Calculated properties

RPBE gives a FeNiAs(111) slab (Pm, monoclinic) (slab: large) a ΔE_F (RPBE) of -0.45 eV. RPBE predicts that an Ir₂Pd(0001) slab (P3̄m1, trigonal) (slab: large) has a ΔE_F (RPBE) of 0.59 eV. RPBE predicts that an alpha-molybdenum monoboride(112) slab (slab: large) has a ΔE_F (RPBE) of -0.52 eV. RPBE gives a TiAg₂Al₅(001) slab (Pmma, orthorhombic) (slab: large) a ΔE_F (RPBE) of 0.34 eV.